Q: What does DFT (r2SCAN) give for the (01-11) surface of glaserite-type Rb1.5Na0.5RuO4?
A: The γ_surf is 0.30 J/m².

Task: estimate the DFT (r2SCAN) result for the (111) surface of ordered V3Ge0.5Si0.5 (Pm-3).
Answer: γ_surf 2.54 J/m²

Task: estimate the DFT (r2SCAN) result for the (131) surface of Hf3GeN (Cmcm).
Answer: γ_surf 1.96 J/m²

Task: estimate the r2SCAN+rVV10 result for the (012) surface of Ag3SnTe3 (P21/c).
Answer: γ_surf 0.34 J/m²

Q: What does DFT (r2SCAN) give for the (100) surface of Tb3Ni6Al2 (Im-3m) (no spin)?
A: The γ_surf is 1.65 J/m².

Task: estimate the DFT (r2SCAN) result for the (021) surface of La3RuGe3 (Cmcm).
Answer: γ_surf 0.85 J/m²

Task: estimate the DFT (r2SCAN) result for the (131) surface of Tb2Ni2Al (Cmmm) (no spin).
Answer: γ_surf 1.38 J/m²

Task: estimate the DFT (r2SCAN) result for the (010) surface of CoIn16Si15O48 (P312).
Answer: γ_surf 0.98 J/m²